DFT results

At the r2SCAN level, Y5Ni2Bi (I4/mcm) shows an unscreened plasma frequency of 1.88 eV, an RMS Fermi velocity of 2.03 ×10⁵ m/s, an interconnect figure of merit ρλ of 31.1 ×10⁻¹⁶ Ω m², an ω_p,min of 1.81 eV, a largest intraband plasma frequency of 2.00 eV and a ρλ along the most favorable axis of 30.3 ×10⁻¹⁶ Ω m².
At the r2SCAN level, Li5Hg4Pb (P4/mmm) shows an unscreened plasma frequency of 7.17 eV, an RMS Fermi velocity of 11.0 ×10⁵ m/s, an interconnect figure of merit ρλ of 11.1 ×10⁻¹⁶ Ω m², an ω_p,min of 5.37 eV, a largest intraband plasma frequency of 7.92 eV and a ρλ along the most favorable axis of 9.36 ×10⁻¹⁶ Ω m².
According to r2SCAN, VNi2Rh6 (C2/m) has an unscreened plasma frequency of 3.96 eV, an RMS Fermi velocity of 2.59 ×10⁵ m/s, an interconnect figure of merit ρλ of 9.07 ×10⁻¹⁶ Ω m², an ω_p,min of 3.68 eV, a largest intraband plasma frequency of 4.26 eV and a ρλ along the most favorable axis of 7.84 ×10⁻¹⁶ Ω m².
At the r2SCAN level, VPd6Zn (P4/mmm) shows an unscreened plasma frequency of 3.23 eV, an RMS Fermi velocity of 3.11 ×10⁵ m/s, an interconnect figure of merit ρλ of 16.5 ×10⁻¹⁶ Ω m², an ω_p,min of 2.16 eV, a largest intraband plasma frequency of 3.65 eV and a ρλ along the most favorable axis of 13.7 ×10⁻¹⁶ Ω m².
At the r2SCAN level, PrVGe3 (P6_3/mmc) shows an unscreened plasma frequency of 0.81 eV, an RMS Fermi velocity of 1.95 ×10⁵ m/s, an interconnect figure of merit ρλ of 171 ×10⁻¹⁶ Ω m², an ω_p,min of 0.79 eV, a largest intraband plasma frequency of 0.82 eV and a ρλ along the most favorable axis of 160 ×10⁻¹⁶ Ω m².
At the r2SCAN level, Ti4Ni2Zn5 (P2/m) shows an unscreened plasma frequency of 2.94 eV, an RMS Fermi velocity of 2.80 ×10⁵ m/s, an interconnect figure of merit ρλ of 17.1 ×10⁻¹⁶ Ω m², an ω_p,min of 2.37 eV, a largest intraband plasma frequency of 3.72 eV and a ρλ along the most favorable axis of 10.9 ×10⁻¹⁶ Ω m².
At the r2SCAN level, Mg4NiRh (P4/mmm) shows an unscreened plasma frequency of 4.93 eV, an RMS Fermi velocity of 6.67 ×10⁵ m/s, an interconnect figure of merit ρλ of 15.0 ×10⁻¹⁶ Ω m², an ω_p,min of 4.72 eV, a largest intraband plasma frequency of 5.34 eV and a ρλ along the most favorable axis of 15.0 ×10⁻¹⁶ Ω m².
According to r2SCAN, LaCo4 (I4/mmm) has an unscreened plasma frequency of 3.59 eV, an RMS Fermi velocity of 3.45 ×10⁵ m/s, an interconnect figure of merit ρλ of 17.5 ×10⁻¹⁶ Ω m², an ω_p,min of 2.71 eV, a largest intraband plasma frequency of 3.96 eV and a ρλ along the most favorable axis of 14.6 ×10⁻¹⁶ Ω m².
According to r2SCAN, TiFeNi6 (P4/mmm) has an unscreened plasma frequency of 3.35 eV, an RMS Fermi velocity of 2.84 ×10⁵ m/s, an interconnect figure of merit ρλ of 17.1 ×10⁻¹⁶ Ω m², an ω_p,min of 3.33 eV, a largest intraband plasma frequency of 3.40 eV and a ρλ along the most favorable axis of 16.0 ×10⁻¹⁶ Ω m².
According to r2SCAN, TiTa2Mo6 (P-31m) has an unscreened plasma frequency of 6.51 eV, an RMS Fermi velocity of 6.47 ×10⁵ m/s, an interconnect figure of merit ρλ of 8.22 ×10⁻¹⁶ Ω m², an ω_p,min of 6.18 eV, a largest intraband plasma frequency of 7.12 eV and a ρλ along the most favorable axis of 6.77 ×10⁻¹⁶ Ω m².
According to r2SCAN, ScCu2Au (I4/mmm) has an unscreened plasma frequency of 5.27 eV, an RMS Fermi velocity of 6.65 ×10⁵ m/s, an interconnect figure of merit ρλ of 12.4 ×10⁻¹⁶ Ω m², an ω_p,min of 4.03 eV, a largest intraband plasma frequency of 5.79 eV and a ρλ along the most favorable axis of 10.3 ×10⁻¹⁶ Ω m².
At the r2SCAN+rVV10 level, Y4Sb2PS (P2/m) shows an unscreened plasma frequency of 3.64 eV, an RMS Fermi velocity of 7.36 ×10⁵ m/s, an interconnect figure of merit ρλ of 27.4 ×10⁻¹⁶ Ω m², an ω_p,min of 3.51 eV, a largest intraband plasma frequency of 3.73 eV and a ρλ along the most favorable axis of 26.3 ×10⁻¹⁶ Ω m².
According to r2SCAN, Cu6Zn8Si (R-3) has an unscreened plasma frequency of 5.79 eV, an RMS Fermi velocity of 8.60 ×10⁵ m/s, an interconnect figure of merit ρλ of 13.7 ×10⁻¹⁶ Ω m², an ω_p,min of 4.95 eV, a largest intraband plasma frequency of 6.17 eV and a ρλ along the most favorable axis of 12.6 ×10⁻¹⁶ Ω m².
According to r2SCAN, Y2Ga5Al (I4/mmm) has an unscreened plasma frequency of 6.52 eV, an RMS Fermi velocity of 8.59 ×10⁵ m/s, an interconnect figure of merit ρλ of 10.7 ×10⁻¹⁶ Ω m², an ω_p,min of 6.49 eV, a largest intraband plasma frequency of 6.57 eV and a ρλ along the most favorable axis of 10.7 ×10⁻¹⁶ Ω m².
At the r2SCAN+rVV10 level, K2AgI4 (P2_1/m) shows an unscreened plasma frequency of 2.55 eV, an RMS Fermi velocity of 10.3 ×10⁵ m/s, an interconnect figure of merit ρλ of 77.4 ×10⁻¹⁶ Ω m², an ω_p,min of 0.04 eV, a largest intraband plasma frequency of 4.42 eV and a ρλ along the most favorable axis of 25.8 ×10⁻¹⁶ Ω m².
At the r2SCAN level, Ti4Nb3In (P4/mmm) shows an unscreened plasma frequency of 3.13 eV, an RMS Fermi velocity of 2.57 ×10⁵ m/s, an interconnect figure of merit ρλ of 14.2 ×10⁻¹⁶ Ω m², an ω_p,min of 2.99 eV, a largest intraband plasma frequency of 3.20 eV and a ρλ along the most favorable axis of 13.6 ×10⁻¹⁶ Ω m².